First-principles data

crystal	symmetry	case	functional	remark	result
magnesium oxide	-	As_O, neutral charge state, 1 unpaired electron, defect concentration 1 × 10²⁰ cm⁻³	HSE06 (partly with r²SCAN force constants) + T-matrix and Boltzmann transport	the same calculation in r2SCAN missed its lab check; leaves out scattering by the defect's spin or reorientation	average phonon-defect relaxation rate 1/τ at 2 THz, mass mismatch only 0.63 ns⁻¹; average phonon-defect relaxation rate 1/τ at 3 THz, mass mismatch only 4.4 ns⁻¹; average phonon-defect relaxation rate 1/τ at 4 THz, mass mismatch only 24 ns⁻¹; average phonon-defect relaxation rate 1/τ at 6 THz, mass mismatch only 180 ns⁻¹; average phonon-defect relaxation rate 1/τ at 8 THz, mass mismatch only 32 ns⁻¹; average phonon-defect relaxation rate 1/τ at 12 THz, mass mismatch only 19 ns⁻¹
zinc oxide	-	Sn_Zn, q = +2, defect density 1×10²⁰ cm⁻³, without phonon-carrier scattering	HSE06 (partly with r²SCAN force constants) + T-matrix and Boltzmann transport	the same calculation in r2SCAN missed its lab check on dopants that give free carriers; the change in the bonds probably reaches beyond the atoms calculated	average phonon-defect relaxation rate 1/τ at 1.5 THz, mass mismatch only 0.79 ns⁻¹; average phonon-defect relaxation rate 1/τ at 2 THz, mass mismatch only 3.9 ns⁻¹; average phonon-defect relaxation rate 1/τ at 3 THz, mass mismatch only 29 ns⁻¹; average phonon-defect relaxation rate 1/τ at 4 THz, mass mismatch only 19 ns⁻¹
silicon	-	Er_Si, defect charge -1, Er in a relaxed off-site position, scattering by free carriers excluded, 1e20 defects per cm³	HSE06 (partly with r²SCAN force constants) + T-matrix and Boltzmann transport	the same calculation in r2SCAN missed its lab check on dopants that give free carriers; from a small supercell, whose images affect the defect strongly; rough, as an atom is too loosely held to be harmonic	average phonon-defect relaxation rate 1/τ at 1 THz, mass mismatch only 0.83 ns⁻¹; average phonon-defect relaxation rate 1/τ at 1.5 THz, mass mismatch only 6.7 ns⁻¹; average phonon-defect relaxation rate 1/τ at 2 THz, mass mismatch only 56 ns⁻¹; average phonon-defect relaxation rate 1/τ at 3 THz, mass mismatch only 220 ns⁻¹; average phonon-defect relaxation rate 1/τ at 4 THz, mass mismatch only 80 ns⁻¹; average phonon-defect relaxation rate 1/τ at 6 THz, mass mismatch only 70 ns⁻¹
4H-silicon carbide	-	O_C, 4H, C(h) site, q = 0, O off-center, defect density 1e20 cm⁻³	PBEsol (partly with r²SCAN force constants) + T-matrix and Boltzmann transport	the same calculation in r2SCAN missed its lab check; from a small supercell, whose images affect the defect strongly	average phonon-defect relaxation rate 1/τ at 2 THz, mass mismatch only 0.0016 ns⁻¹; average phonon-defect relaxation rate 1/τ at 3 THz, mass mismatch only 0.0085 ns⁻¹; average phonon-defect relaxation rate 1/τ at 4 THz, mass mismatch only 0.028 ns⁻¹; average phonon-defect relaxation rate 1/τ at 6 THz, mass mismatch only 0.16 ns⁻¹; average phonon-defect relaxation rate 1/τ at 8 THz, mass mismatch only 0.93 ns⁻¹; average phonon-defect relaxation rate 1/τ at 12 THz, mass mismatch only 0.74 ns⁻¹
c-boron nitride	-	Cl_N, q = +1, S = 1/2, n_def = 1 × 10²⁰ cm⁻³, no scattering by free electrons or holes	PBEsol (partly with r²SCAN force constants) + T-matrix and Boltzmann transport	the same calculation in r2SCAN missed its lab check on dopants that give free carriers; leaves out scattering by the defect's spin or reorientation; rough, as a distortion around the defect is nearly unstable; rough, as it relaxed to another structure than r2SCAN's; that move may be an artifact of one k-point	average phonon-defect relaxation rate 1/τ at 3 THz, mass mismatch only 0.073 ns⁻¹; average phonon-defect relaxation rate 1/τ at 4 THz, mass mismatch only 0.25 ns⁻¹; average phonon-defect relaxation rate 1/τ at 6 THz, mass mismatch only 1.6 ns⁻¹; average phonon-defect relaxation rate 1/τ at 8 THz, mass mismatch only 7.8 ns⁻¹; average phonon-defect relaxation rate 1/τ at 12 THz, mass mismatch only 110 ns⁻¹; average phonon-defect relaxation rate 1/τ at 16 THz, mass mismatch only 77 ns⁻¹
zinc-blende GeSi	F-43m	Sn on Si's site, ordered model, neutral, 1e20 defects/cm³	PBEsol (partly with r²SCAN force constants) + T-matrix and Boltzmann transport	the same calculation in r2SCAN missed its lab check; the real, disordered material conducts heat much less well	average phonon-defect relaxation rate 1/τ at 0.5 THz, mass mismatch only 0.020 ns⁻¹; average phonon-defect relaxation rate 1/τ at 1 THz, mass mismatch only 0.40 ns⁻¹; average phonon-defect relaxation rate 1/τ at 1.5 THz, mass mismatch only 3.6 ns⁻¹; average phonon-defect relaxation rate 1/τ at 2 THz, mass mismatch only 47 ns⁻¹; average phonon-defect relaxation rate 1/τ at 3 THz, mass mismatch only 28 ns⁻¹; average phonon-defect relaxation rate 1/τ at 4 THz, mass mismatch only 23 ns⁻¹
cubic diamond (carbon)	-	Bi_C, q = +1, defect density 1×10²⁰ cm⁻³, without phonon-carrier scattering	PBEsol (partly with r²SCAN force constants) + T-matrix and Boltzmann transport	the same calculation in r2SCAN missed its lab check on dopants that give free carriers; from a small supercell, whose images affect the defect strongly	average phonon-defect relaxation rate 1/τ at 4 THz, mass mismatch only 50 ns⁻¹; average phonon-defect relaxation rate 1/τ at 6 THz, mass mismatch only 1300 ns⁻¹; average phonon-defect relaxation rate 1/τ at 8 THz, mass mismatch only 160 ns⁻¹; average phonon-defect relaxation rate 1/τ at 12 THz, mass mismatch only 67 ns⁻¹; average phonon-defect relaxation rate 1/τ at 16 THz, mass mismatch only 53 ns⁻¹; average phonon-defect relaxation rate 1/τ at 24 THz, mass mismatch only 80 ns⁻¹
germanium	-	Be_Ge, q = -2, defect density 1×10²⁰ cm⁻³, without phonon-carrier scattering	PBEsol (partly with r²SCAN force constants) + T-matrix and Boltzmann transport	the same calculation in r2SCAN missed its lab check on dopants that give free carriers; from a small supercell, whose images affect the defect strongly; the host's gap nearly or wholly closes in this functional	average phonon-defect relaxation rate 1/τ at 0.5 THz, mass mismatch only 0.010 ns⁻¹; average phonon-defect relaxation rate 1/τ at 1 THz, mass mismatch only 0.17 ns⁻¹; average phonon-defect relaxation rate 1/τ at 1.5 THz, mass mismatch only 1.1 ns⁻¹; average phonon-defect relaxation rate 1/τ at 2 THz, mass mismatch only 6.3 ns⁻¹; average phonon-defect relaxation rate 1/τ at 3 THz, mass mismatch only 33 ns⁻¹; average phonon-defect relaxation rate 1/τ at 4 THz, mass mismatch only 9.1 ns⁻¹
rutile tin dioxide	-	Ni_Sn, charge q = 0, n_def = 1×10²⁰ cm⁻³	PBEsol (partly with r²SCAN force constants) + T-matrix and Boltzmann transport	the same calculation in r2SCAN missed its lab check	average phonon-defect relaxation rate 1/τ at 1.5 THz, mass mismatch only 0.23 ns⁻¹; average phonon-defect relaxation rate 1/τ at 2 THz, mass mismatch only 0.82 ns⁻¹; average phonon-defect relaxation rate 1/τ at 3 THz, mass mismatch only 6.5 ns⁻¹; average phonon-defect relaxation rate 1/τ at 4 THz, mass mismatch only 26 ns⁻¹; average phonon-defect relaxation rate 1/τ at 6 THz, mass mismatch only 28 ns⁻¹; average phonon-defect relaxation rate 1/τ at 8 THz, mass mismatch only 51 ns⁻¹
zinc-blende aluminum phosphide	-	Ge_P, q = -1, defect density 1×10²⁰ cm⁻³, without phonon-carrier scattering	r²SCAN + T-matrix and Boltzmann transport	this method missed its lab check on dopants that give free carriers	average phonon-defect relaxation rate 1/τ at 1 THz, mass mismatch only 0.086 ns⁻¹; average phonon-defect relaxation rate 1/τ at 1.5 THz, mass mismatch only 0.53 ns⁻¹; average phonon-defect relaxation rate 1/τ at 2 THz, mass mismatch only 2.3 ns⁻¹; average phonon-defect relaxation rate 1/τ at 3 THz, mass mismatch only 36 ns⁻¹; average phonon-defect relaxation rate 1/τ at 4 THz, mass mismatch only 57 ns⁻¹; average phonon-defect relaxation rate 1/τ at 6 THz, mass mismatch only 29 ns⁻¹
indium phosphide	-	Ge_In, q = +1, defect density 1×10²⁰ cm⁻³, without phonon-carrier scattering	HSE06 (partly with r²SCAN force constants) + T-matrix and Boltzmann transport	the same calculation in r2SCAN missed its lab check on dopants that give free carriers	average phonon-defect relaxation rate 1/τ at 0.5 THz, mass mismatch only 0.0061 ns⁻¹; average phonon-defect relaxation rate 1/τ at 1 THz, mass mismatch only 0.12 ns⁻¹; average phonon-defect relaxation rate 1/τ at 1.5 THz, mass mismatch only 0.97 ns⁻¹; average phonon-defect relaxation rate 1/τ at 2 THz, mass mismatch only 6.6 ns⁻¹; average phonon-defect relaxation rate 1/τ at 3 THz, mass mismatch only 38 ns⁻¹
aluminum arsenide	-	Be_Al, q = -1, defect density 1×10²⁰ cm⁻³, without phonon-carrier scattering	HSE06 (partly with r²SCAN force constants) + T-matrix and Boltzmann transport	the same calculation in r2SCAN missed its lab check on dopants that give free carriers	average phonon-defect relaxation rate 1/τ at 0.5 THz, mass mismatch only 0.00090 ns⁻¹; average phonon-defect relaxation rate 1/τ at 1 THz, mass mismatch only 0.015 ns⁻¹; average phonon-defect relaxation rate 1/τ at 1.5 THz, mass mismatch only 0.090 ns⁻¹; average phonon-defect relaxation rate 1/τ at 2 THz, mass mismatch only 0.37 ns⁻¹; average phonon-defect relaxation rate 1/τ at 3 THz, mass mismatch only 3.8 ns⁻¹; average phonon-defect relaxation rate 1/τ at 4 THz, mass mismatch only 5.7 ns⁻¹